Simulation summary

## 4H-SiC, Fe interstitial (Fe(i)), spin state with total moment 2 μB for defect charge 0 and 1 μB for defect charge -1
HISS + one-dimensional multiphonon theory with HSE06 coupling results
remark: from an extrapolated curve; such values missed their lab check badly, and real capture can be far faster
direct multiphonon-emission cross section for conduction-band electron capture at 300 K, q = 0: 8e-15 cm²

## tetragonal YCo2B2 (space group I4/mmm), single-crystalline, (001) top surface, I ∥ [100], specularity parameter p = 0 at all surfaces
r²SCAN + a Boltzmann size-effect model results
remark: not checked against measurements; its bulk resistivity comes from a calculation that missed its lab check
square-wire resistivity at 295 K and 5 nm linewidth: 53.9 μΩ cm
square-wire resistivity at 295 K and 10 nm linewidth: 33.6 μΩ cm
square-wire resistivity at 295 K and 20 nm linewidth: 23.4 μΩ cm

## amorphous In-Ga-Zn oxide (In:Ga:Zn = 3:1:2), O atom (bonded to 2 In and 1 Ga at 1.83 to 2.43 Å), defect-free, quenched sample 3
DFT (r2SCAN) results
remark: such values missed their lab check; a learned potential made the glass
C_Q(¹⁷O): 6.13 MHz
quadrupolar asymmetry parameter ηQ: 0.19

## Si segregated at the Σ9 (221)[1-10] symmetric tilt grain boundary in fcc Rh, A = 0.87 nm² per solute
RPBE results
remark: only its sign in r2SCAN was checked against measurements
Rice-Wang strengthening energy per solute atom (positive = strengthening, negative = embrittling), solute in its most stable site on either fracture surface: -0.30 eV

## α-cristobalite SiO2(101) with 4.9 single silanols per nm², O atom (in Cl2OV; bonded to V; accepting an H bond from O) of the adsorbed product of the step O-H* + VOCl3 → O-VOCl2* + HCl, coverage 0.61 per nm²
r²SCAN+rVV10 results
remark: the product may have lower forms
O-V bond distance: 1.57 angstrom
H···A distance as acceptor A in O–H···A: 1.98 angstrom
Δz above the uppermost heavy atom of the adsorbate-free surface: 1.4 angstrom

## rutile GeO2 (space group P42/mnm), Sn on Ge's site, neutral, 1e20 defects/cm³
HSE06 (partly with r²SCAN force constants) + T-matrix and Boltzmann transport results
remark: the same calculation in r2SCAN missed its lab check
defect contribution to the mean phonon scattering rate at 1.5 THz: 0.17 ns⁻¹
defect contribution to the mean phonon scattering rate at 2 THz: 0.57 ns⁻¹
defect contribution to the mean phonon scattering rate at 3 THz: 5.6 ns⁻¹
defect contribution to the mean phonon scattering rate at 4 THz: 71 ns⁻¹
defect contribution to the mean phonon scattering rate at 6 THz: 40 ns⁻¹
defect contribution to the mean phonon scattering rate at 8 THz: 37 ns⁻¹

## splitting of AlH(CH3)2Cl* into AlH(CH3)Cl* and CH3* on Al-terminated γ-TiAl(110)
r²SCAN+rVV10//rev-vdW-DF2 results
remark: this method puts whole depositions too far uphill; a bond is so stretched that an adsorbate may be little more than its pieces; the slab's lower magnetic state isn't used
surface reaction energy ΔE, each adsorbate in its own cell: 0.16 eV

## hydroxylated m-ZrO2(-111) with 4.5 × 10¹⁴ bridging OH/cm², reaction [C6H5N]H* + Hf(NMe2)4 → [C6H5N]Hf(NMe2)3* + HNMe2 (Hf(NMe2)4 = tetrakis(dimethylamido)hafnium) at a full inhibitor layer of aniline (bound by aniline + OH* → C6H6N* + H2O; 2.3 per nm²), less one molecule per cell,, 1.33 nm² of surface per supercell
ωB97M-V//r²SCAN+rVV10 results
remark: not checked against measurements; the top may be a constrained point on the way into the layer
apparent barrier (transition state vs. separated reactants): -1.10 eV